According to r2SCAN meta-GGA, Hf<sub>3</sub>MoN<sub>3</sub> (#160) (at a pressure of 6 GPa) has a relative volume variation of -2.579 %.
According to HSE06 hybrid DFT, Ca<sub>2</sub>Au<sub>2</sub>AsSb (#156) (biaxial ε<sub>∥</sub> = +3%, (0001) plane) has a calculated VBM–CBM gap of 0.0 eV.
At the rVV10 level, CFN (#107) shows a V/N of 16 Å3/atom.
At the r2SCAN meta-GGA level, Nb<sub>2</sub>RuIrO<sub>8</sub> (#44) shows a V/N of 11 Å3/atom.
According to r2SCAN meta-GGA, Mo<sub>3</sub>Co<sub>3</sub>Pt (#160) (at a pressure of 8 GPa) has a total magnetic moment per atom of 0.7 μB per atom.
According to TASK, HfGeN<sub>2</sub>O (#9) (under biaxial strain of -1.5% in the (001) plane, other dimensions fixed) has a CBM effective mass of 1.89 m_0.
At the r2SCAN meta-GGA level, Ca<sub>3</sub>MgC<sub>6</sub> (#6) shows a formation energy per atom of -0.2 eV/atom.
At the rVV10 level, C<sub>12</sub>H<sub>16</sub>Cl<sub>4</sub>N<sub>2</sub>O<sub>6</sub>Pt (#2) (at a pressure of 4 GPa) shows a calculated minimum direct band gap of 1.407 eV.